Calculated properties

With r²SCAN, we obtain for Li2NbReAl2 intermetallic in P4/nmm, #129 (spin polarisation off) a formation enthalpy of -0.25 eV/atom.
With r²SCAN, we obtain for Ti2MnCo2Ga intermetallic in R-3m, #166 (remark: the magnetic order is undecided) a magnetization M of 0.39 Bohr magnetons per atom.
With r²SCAN, we obtain for Th2Os intermetallic in I4/mcm, #140 a formation enthalpy of -0.25 eV/atom.
With r²SCAN, we obtain for RbTlCa2F6 in Fm-3m a volume per atom of 17.6 Å³ per atom.